First-principles data

Crystal; Space group; Case; Theory; Computed band gap [eV]; measured
Bi2Sn3Sb6; R3m; pressurized to 0.5 GPa; vdW-DF3-opt1; 0.00; -
Na2SiS3; C2/m; -; r2SCAN meta-GGA; 2.76; -
Te2Se; R3m; pressurized to 1 GPa; rev-vdW-DF2; 0.29; -
BeTe; F-43m; +2.25% shear strain between [110] and [001]; HSE06 hybrid DFT; 2.55; unstrained BeTe (F-43m): band gap 2.8 eV (indirect)
C5H4N2O2; P21/m; uniaxial [010] strain of -2%; DD-RSH-CAM; 6.51; -
Co2NiPd; P4/nmm; on the lattice of Co2PtPd; HISS; 0.00; -
IrSeBr; Pmmn; at 2 GPa; HSE06+D3(BJ); 0.68; -
C2H8Cl2N4O2Zn; P-1; -; HSE06+D3; 6.42; -
Sr2TeI2; R-3m; -; DD-RSH-CAM; 4.50; -
In2STe2; P2/m; -; r2SCAN+D3(BJ); 0.00; -
C11H8BrN3O; P-1; pressurized to 3 GPa; HSE06+D3; 2.99; -
C5H4N2S2; P21/m; -; r2SCAN+D3(BJ); 0.76; -